1. Nb(110) whose terrace holds 3.3 F atoms per nm², etch step *NbF3 + *F → NbF4(g) (the Nb is an adatom, and takes F from the terrace), lateral cell area of 1.23 nm²: rev-vdW-DF2//r²SCAN+rVV10 (remark: not checked against measurements; the open-shell product is less sure; the product is barely a minimum) desorption energy of the product molecule 2.77 eV
2. hydroxylated low-quartz SiO2(0001) with 9.7 geminal Si-OH per nm², etch step (*O)2SiF(OH) + HF(g) + H2O(g) → (*O)SiF2(OH) + *OH + H2O(g) (HF breaking the Si-O back bond, with H2O as the proton's relay), lateral cell area of 1.44 nm²: HSE06-D3(BJ)//r²SCAN+rVV10 (remark: not checked against measurements; a better way to the gas may need less) desorption energy of the product molecule 0.59 eV
3. Si0.5Ge0.5(100) with coadsorbed OH (on every dimer Si) and H (on every dimer Ge) in an alternating-side pattern along the row, etch step (*Ge)(*GeH)(*Si)Si(OH) + HF(g) + HF(g) → (*Ge)(*GeH)SiF(OH) + *SiH + HF(g) (HF breaking the Si-Si back bond, with a second HF as the proton's relay), reacting Si initially bonded to O (1.66 Å), Si (2.36 Å), Ge (2.40 Å) and Ge (2.47 Å), breaking the 2.36 Å bond, cell area 1.22 nm²: RPBE//r²SCAN+rVV10 (remark: not checked against measurements; a better way to the gas may need less; one random arrangement of the alloy) desorption energy E_des of the volatile product 0.21 eV
4. (110)-oriented silicon in which every top surface atom carries one H atom, etch step (*Si)(*SiH)2SiH + HBr(g) → (*Si)(*SiH)2SiBr + H2(g) (HBr replacing H), periodic slab with a lateral area of 1.25 nm²: RPBE//r²SCAN+rVV10 (remark: not checked against measurements; includes a rearrangement after desorption) desorption energy E_des of the volatile product -0.98 eV
5. W(110), with half a layer of O in threefold hollows (2×1), etch step *W + *OH + HCl(g) → *W-Cl + H2O(g) (HCl turning OH into H2O; once the site has reacted with 1 HCl), lateral cell area of 1.13 nm²: r²SCAN+rVV10 (remark: not checked against measurements; a better way to the gas may need less) desorption energy of the product molecule 0.74 eV
6. H-covered Ge(001)-2×1, strained by −3.0% in its plane, reaction H* + H* → H2(g) (recombinative desorption; both atoms leave one Ge atom) with both atoms from the first of two neighbouring top atoms that aren't dimerised (GeH-H and GeH-H), 2.41 nm² cell: r²SCAN+rVV10 (remark: not checked against measurements; includes a rearrangement after desorption) desorption energy E_des (gaseous product) -0.20 eV
7. monoclinic HfO2(-111) with hydroxyl coverages of 2.3 OH/nm² (terminal) and 2.3 OH/nm² (bridging), reaction O-H* + Zr(NMe2)4 → O-Zr(NMe2)3* + HNMe2 (first ligand exchange), 1.31 nm² slab cell: ωB97M-V//r²SCAN+rVV10 (remark: not checked against measurements; includes a rearrangement after desorption) desorption energy E_des (gaseous product) -0.03 eV
8. pristine (101) facet of anatase TiO2, etch step *OH + *OH → *O + H2O(g) (H2O forming from OH and a neighbouring OH; once the site has reacted with 2 HF), lateral cell area of 1.16 nm²: ωB97M-V//r²SCAN+rVV10 (remark: not checked against measurements; a better way to the gas may need less) desorption energy of the product molecule 0.78 eV
9. Ag(111) whose terrace holds 3.5 Br atoms per nm², etch step *AgBr + *Br → AgBr2(g) (the Ag is an adatom, and takes Br from the terrace), lateral cell area of 1.15 nm²: RPBE//r²SCAN+rVV10 (remark: not checked against measurements; the open-shell product is less sure) desorption energy of the product molecule 1.48 eV, E_des of the product from its lowest-energy adsorbed state found 1.87 eV
10. (0001)-oriented GaN with an otherwise H-terminated surface and one Sc in place of the nearest top atom of the same kind that is not bound to the reacting site, reaction NH3(g) + CH3* → NH2* + CH4(g) (exchange with a surface group; the molecule's H atom bonds to the surface group's C atom, and the rest of the molecule stays on the surface) at a surface Ga atom, θ(H) = 3/4, H adsorbed on a neighbouring Ga atom, in-plane cell area 1.05 nm²: HSE06-D3(BJ)//r²SCAN+rVV10 (remark: not checked against measurements; includes a rearrangement after desorption; the surface rearranged as it relaxed) desorption energy E_des (gaseous product) -0.09 eV
11. TiN(111), with a full layer of O in the places of the next N, and H on one O in three, reaction O-H* + Hf(NMe2)4 → O-Hf(NMe2)3* + HNMe2 (first ligand exchange), 0.93 nm² slab cell: RPBE//r²SCAN+rVV10 (remark: not checked against measurements; includes a rearrangement after desorption; other bonds change too) desorption energy E_des (gaseous product) -1.51 eV
12. adsorbate-free NiO(100), etch step *Ni + *OH + HBr(g) → *Ni-Br + H2O(g) (HBr turning OH into H2O; once the site has reacted with 1 HBr), lateral cell area of 1.38 nm²: ωB97M-V//r²SCAN+rVV10 (remark: not checked against measurements; includes a rearrangement after desorption; no Hubbard U) desorption energy of the product molecule -0.18 eV